crystal  space group  system  method  remark  result
Mo2F5  C2/c  -  hybrid DFT (HSE06)  not the ground state  calculated bandgap 2.68 eV
niobium silicide (Nb₅Si₃)  I4/mcm  (001) in-plane biaxial strain of +3%  DFT-PBEsol  -  near-Fermi-level density of states (DOS, window half-width ≈ 0.4 eV) 0.462 states/eV per atom; E_strain 34.31 meV per atom; average in-plane normal stress (+ tensile, − compressive) 11.12 GPa
barium titanium lead oxide (Ba₂TiPbO₆)  P4/mmm  -  MACE-MPA-0 (machine-learned potential)  -  Hill-averaged shear modulus G_H 69.62 GPa; Young's modulus E in the Hill approximation 175.7 GPa; elastic stiffness coefficient c11 218.3 GPa; elastic stiffness coefficient c12 74.49 GPa; elastic stiffness coefficient c13 74.49 GPa; elastic stiffness coefficient c33 225.0 GPa
vanadium molybdenum nitride (VMoN₂)  R-3m  fixed TiMoN₂ cell  DFT-PBEsol  -  mean nearest-neighbour distance 2.098 Å; V-site bond length averaged over the 6 nearest neighbours 2.072 Å
MoSSe  -  sheet, +1% uniaxial strain in its plane, at right angles to a shortest lattice vector  DFT-PBEsol  -  calculated bandgap 1.65 eV
cubic CsSnBr3  Pm-3m  -  GW (G0W0 from PBE)  -  calculated bandgap 0.96 eV
ordered In₀.₅Al₀.₅Bi  Amm2  -  PW91  -  formation enthalpy 0.09 eV atom⁻¹
niobium tungsten molybdenum silicide (NbWMo₂Si₈)  I-4m2  -  AM05  -  formation enthalpy -0.61 eV atom⁻¹